Computed values

We ran DFT-r2SCAN on GaNbO<sub>2</sub> (P2<sub>1</sub>/m) and found that its volume is 14.9 Å³/atom.

When HgGe<sub>2</sub>Bi<sub>2</sub> (P2<sub>1</sub>/m) is calculated with r²SCAN+rVV10, the volume is 28.4 Å³/atom.